Q: What does r2SCAN meta-GGA give for Sn₄Ni₃ [No. 12] (Ni3Sn4-type structure, axes b < c < a, β = 105°, in shear on (100) along [010], other stresses relaxed)?
A: The volumetric strain at a shear strain of 21% is 2.6 %, the volumetric strain at a shear strain of 24.5% is 3.6 %, the volumetric strain at a shear strain of 26.2% is 4.2 % and the volumetric strain at a shear strain of 28% is 5.0 %.